Simulation summary

When CHCO(ads) → CH(ads) + CO(ads) on Mo(111) is calculated with harmonic transition-state theory on optB88-vdW//rev-vdW-DF2 (remark: the same calculation in rev-vdW-DF2 missed its lab check on barriers), the log10 of the forward rate constant in s⁻¹ (200 °C) is 8.2, the log10 of the forward rate constant in s⁻¹ (300 °C) is 9.1, the log10 of the forward rate constant in s⁻¹ (400 °C) is 9.7 and the log10 of the backward rate constant in s⁻¹ (300 °C, per site at unit coverages) is 9.7.
When the reaction Ru(PhEt)(chd)* + O* → Ru(cyclo[C(CHCH3)CHCHCHCHCH])(chd)* + OH* on Ru(10-11) (PhEt: ethylbenzene, chd: 1,3-cyclohexadiene) is calculated with harmonic transition-state theory on r2SCAN+rVV10//rev-vdW-DF2 (remark: the same calculation in rev-vdW-DF2 missed its lab check on barriers), the log10 of the forward rate constant in s⁻¹ (200 °C, per site at unit coverages) is -3.5, the log10 of the forward rate constant in s⁻¹ (300 °C, per site at unit coverages) is -0.6, the log10 of the forward rate constant in s⁻¹ (400 °C, per site at unit coverages) is 1.5 and the log10 of the backward rate constant in s⁻¹ (300 °C, per site at unit coverages) is -29.0.